cubic Nd3Au3Bi4 (I-43d) / HSE06+D3 (remark: 4f levels left out) / calculated direct gap E_g^dir 0.90 eV
CuAl2O4 spinel(210) / r2SCAN (remark: perhaps lowered by a distortion) / specific surface energy 1.9 J m-2
tetragonal Ag2GaAlTe4(110) (I-4) / RPBE (remark: relaxed again to a volume 9% larger than its try's) / H adsorption energy (RPBE) 0.30 eV
La2Hf2O7 pyrochlore, S_i defect / r2SCAN, against HSE06's band edges / donor depth below E_c 3.42 eV / energy of the defect's acceptor level (E_VBM = 0) 3.22 eV / ionisation energy of the defect's deepest level with respect to the closer band edge 2.76 eV
HfZrO (P3m1), (01-11) surface / r2SCAN / specific surface energy 1.7 J m-2
trigonal SrVTeO6 (P-31c) / HSE06 / calculated direct gap E_g^dir 3.06 eV
A15 W(111) / r2SCAN / work function φ 4.3 eV [measured: W (phase not stated): work function 4.6 eV (single crystal, (111) face, surface structurally changed by prolonged high-temperature outgassing; relative to W foil taken as 4.55 eV)]
rhombohedral BiFeO3(11-20) / r2SCAN+rVV10 (remark: a learned potential puts a cut that couldn't be used 0.31 J/m² lower) / χ (semilocal DFT) 4.56 eV / IE (semilocal DFT) 6.45 eV
MgZn4S5 (P3m1), neutral Zn vacancy / r2SCAN+rVV10 / ΔM_tot per vacancy 1.54 Bohr magnetons
tetragonal ScGeSe(001) (P4/nmm) / the study of adsorption in HSE06+D4 (starting from r2SCAN+rVV10's structures) / HSE06-D4 adsorption energy of CO -0.61 eV
trigonal Pb2GeTeSe2 (P3m1) / HSE06 / HSE06 hole complexity factor 3.9 / HSE06 hole effective mass along the lightest direction 0.20 m₀ / largest principal hole effective mass (HSE06) 0.34 m₀ / minimum same-k energy spacing between the topmost valence band and the next near the valence band maximum in HSE06 0.36 eV / assured HSE06 complexity factor for holes 2.7 / assured hole density-of-states effective mass (HSE06) 0.50 m₀
AgV3O8 (P21/m) / r2SCAN / E_form -2.2 eV/atom
X1-Lu2SiO5 / r2SCAN+rVV10 / degree of elongation of the equilibrium particle shape 1.52 / ECS flatness 1.13 / Wulff area fraction of the main facet family 32 % / Wulff-shape surface energy Σγ_hkl A_hkl/ΣA_hkl 1.23 J m-2 / 5 nm particle formation energy -3.533 eV/atom / ECS sphericity 0.86
TiFeSb (F-43m), no spin / r2SCAN / density 7.32 g/cm3 / cohesive energy E_c 4.18 eV/atom / DOS at the Fermi level 2.21 per eV per atom
hexagonal Ti4ZnN2(20-21) (P63/mmc) / r2SCAN (remark: perhaps lowered by a distortion) / specific surface energy 2.0 J m-2
tetragonal NaTbO2 (I41/amd) / rev-vdW-DF2 / E_form -2.9 eV/atom
tetragonal Pd4Cu (I4/mmm) / r2SCAN (remark: the magnetic order is undecided) / net spin moment 0.2 μ_B/atom
orthorhombic Ti2GaGe3 (Amm2) / r2SCAN / bulk elastic modulus 119 GPa
AlSb (F-43m) / G₀W₀@r2SCAN (with r2SCAN's spin-orbit coupling added) / calculated G0W0+SOC direct band gap 2.23 eV / calculated ΔE_g (direct minus fundamental, SOC-corrected G0W0) 0.41 eV
Li5TaO5 (C2/m) / r2SCAN, without spin-orbit coupling, at 300 K / DOS effective mass of electrons m_de 2.11 m₀ / density of states effective mass of holes m_dh 6.50 m₀
hexagonal CaAgBi (P63/mmc) / r2SCAN / bulk elastic modulus 44 GPa
monoclinic Ba17PbCr12S36 (C2) / HSE06 / atomic volume 24 Å^3/atom
cubic Mg4Ir7As6 (Im-3m) / r2SCAN / E_form -0.5 eV/atom
monoclinic HgRu15C64O64 (C2/m) / r2SCAN+rVV10 / density 2.60 g/cm3 / formation energy with respect to competing phases 256 meV/atom / cohesive energy E_c 6.06 eV/atom